Computed values

At the DFT (PBEsol) level, YNi2P2 (P4/nmm, no. 129) (same cell size and shape as YIr2P2) shows a N(E) within ~0.2 eV of EF of 0.407 states/eV per atom.
At the DFT (PBEsol) level, RhCuAl2 (P4/mmm) shows a N(E) within ~0.2 eV of EF of 0.292 states/eV per atom, an avg. Fermi velocity vF of 7.309 10⁵ m/s, a G_VRH of 73.50 GPa, a Young's modulus E in the Hill approximation of 192.2 GPa, a c11 of 230.9 GPa and a c12 of 131.0 GPa.
At the AM05 level, permingeatite (Cu3SbSe4) (uniaxial strain ε = +2% along [001]) shows a N(E) within ~0.2 eV of EF of 0.396 states/eV per atom, an energy relative to the unstrained structure of 1.032 meV atom⁻¹ and a σ (uniaxial, tension positive) of 0.699 GPa.
According to rSCAN, BaMgNi5P2 (P4/mmm, no. 123) (uniaxial strain ε = +1% along [110]) has a N(E) within ~0.2 eV of EF of 0.620 states/eV per atom.
At the LAK level, TaV2Cr4Mo (Pmmm) shows a N(E) within ~0.2 eV of EF of 0.665 states/eV per atom.
At the hybrid DFT (HSE06) level, Nb2Re7 (P-3m1, no. 164) (same cell size and shape as V2Re7) shows a N(E) within ~0.2 eV of EF of 0.565 states/eV per atom.
At the hybrid DFT (HSE06) level, TaZrW2C4 (P2/m, no. 10) shows a N(E) within ~0.2 eV of EF of 0.264 states/eV per atom.
At the DFT (r2SCAN) level, RhNi3Pd2 (P4/mmm) (on the lattice of RhPt3Pd2) shows a N(E) within ~0.2 eV of EF of 1.143 states/eV per atom, a spin polarisation near the Fermi level of -70.29 % and a largest atomic spin magnetic moment of 1.106 Bohr magnetons.
At the DFT (PBEsol) level, Ti4FeRh (P4/mmm, no. 123) (uniaxial strain ε = -1% along [110]) shows a N(E) within ~0.2 eV of EF of 0.822 states/eV per atom, an energy relative to the unstrained structure of 0.919 meV atom⁻¹ and a σ (uniaxial, tension positive) of -1.834 GPa.
According to LDA (VWN), Rh6IrPt (P4/mmm) has a N(E) within ~0.2 eV of EF of 1.290 states/eV per atom.
At the hybrid DFT (HSE06) level, χ-WCo3 (+2.4% equibiaxial strain in (0001)) shows a N(E) within ~0.2 eV of EF of 0.545 states/eV per atom, a spin polarisation near the Fermi level of 32.23 % and a largest atomic spin magnetic moment of 1.440 Bohr magnetons.
At the SCAN level, NiVSb2 (P63/mmc) shows a N(E) within ~0.2 eV of EF of 0.619 states/eV per atom.
At the MS1 level, NbAuIn (P63/mmc, no. 194) (same cell size and shape as NbAuAl) shows a N(E) within ~0.2 eV of EF of 0.649 states/eV per atom.
At the DFT (r2SCAN) level, Ti2Al (Cmcm) shows a N(E) within ~0.2 eV of EF of 0.816 states/eV per atom.
At the AM05 level, Mn2Pd3Ni (C2/m, no. 12) (uniaxial [010] strain of -2.4%, laterally clamped) shows a N(E) within ~0.2 eV of EF of 0.699 states/eV per atom, a spin polarisation near the Fermi level of -22.64 % and a largest atomic spin magnetic moment of 3.886 Bohr magnetons.
At the PBEsol+SOC level, Ta5WCo4 (P4/mmm, no. 123) (remark: doubtful) shows a N(E) within ~0.2 eV of EF of 1.097 states/eV per atom.
At the DFT (r2SCAN) level, Cu6GaSb (Pmm2, no. 25) (at a pressure of 5 GPa) shows a N(E) within ~0.2 eV of EF of 0.252 states/eV per atom.
According to DFT (PBEsol), TmCsTe2 (R-3m, no. 166) has a N(E) within ~0.2 eV of EF of 2.405 states/eV per atom, an avg. Fermi velocity vF of 0.660 10⁵ m/s, a spin polarisation near the Fermi level of -84.80 % and a largest atomic spin magnetic moment of 1.518 Bohr magnetons.
At the hybrid DFT (HSE06) level, tungsten diboride (R-3m, no. 166) shows a N(E) within ~0.2 eV of EF of 0.241 states/eV per atom.
According to DFT (r2SCAN), FeZn2Al6 (P-62m, no. 189) (+1% equibiaxial strain in (0001)) has a N(E) within ~0.2 eV of EF of 0.379 states/eV per atom, an energy relative to the unstrained structure of 2.096 meV atom⁻¹ and an average in-plane stress (tensile positive) of 2.328 GPa.
At the SCAN level, Ti3Ge (Pm-3n, no. 223) shows a N(E) within ~0.2 eV of EF of 1.420 states/eV per atom.
At the DFT (PBEsol) level, Ca2Ir4ZnGe3 (P-4m2, no. 115) shows a N(E) within ~0.2 eV of EF of 0.348 states/eV per atom, a G_VRH of 44.49 GPa, a Young's modulus E in the Hill approximation of 121.3 GPa, a c11 of 203.0 GPa, a c12 of 102.0 GPa and a c13 of 130.1 GPa.
At the DFT (r2SCAN) level, ScTa2Sn4 (I4/mmm, no. 139) shows a N(E) within ~0.2 eV of EF of 0.684 states/eV per atom.
At the r2SCAN+SOC level, YRh2B2C (I4/mmm, no. 139) (at a pressure of 5 GPa) shows a N(E) within ~0.2 eV of EF of 0.316 states/eV per atom.
According to DFT-LDA, L12 Ni3Fe has a N(E) within ~0.2 eV of EF of 0.777 states/eV per atom, a spin polarisation near the Fermi level of -59.00 % and a largest atomic spin magnetic moment of 2.693 Bohr magnetons. Experimentally, it has an ordered moment of 2.97 μB (Cu3Au type, for Fe, ordered, neutron diffraction).
At the r2SCAN+rVV10 level, GeSe (P63/mmc) (at 2 GPa) shows a N(E) within ~0.2 eV of EF of 0.163 states/eV per atom, an avg. Fermi velocity vF of 6.979 10⁵ m/s and a H − HB1 of 93.01 meV atom⁻¹.
According to DFT-LDA, CoPtNi (P3m1, no. 156) has a N(E) within ~0.2 eV of EF of 1.186 states/eV per atom, an avg. Fermi velocity vF of 3.244 10⁵ m/s, a spin polarisation near the Fermi level of -69.30 % and a largest atomic spin magnetic moment of 1.774 Bohr magnetons.
At the r2SCAN+D3(BJ) level, WTa2S2Se4 (P3m1, no. 156) shows a N(E) within ~0.2 eV of EF of 0.517 states/eV per atom.
At the OFR2 level, Sc2GeAt2 (R-3m, no. 166) (-3% equibiaxial strain in (0001)) shows a N(E) within ~0.2 eV of EF of 0.173 states/eV per atom.
At the hybrid DFT (HSE06) level, Co2ZrSi2 (I4/mmm, no. 139) (-1.5% equibiaxial strain in (100)) shows a N(E) within ~0.2 eV of EF of 0.282 states/eV per atom.
According to DFT (r2SCAN), UCoP2 (P4/nmm) (+2% uniaxial strain along [001]) has a N(E) within ~0.2 eV of EF of 0.658 states/eV per atom, a spin polarisation near the Fermi level of 64.01 % and a largest atomic spin magnetic moment of 2.096 Bohr magnetons.
At the DFT (PBEsol) level, Rb2HgF6 (Fm-3m, no. 225) (remark: doubtful: the average over energy may be far from the value at the Fermi level itself, and can even change the other way) shows a N(E) within ~0.2 eV of EF of 0.982 states/eV per atom.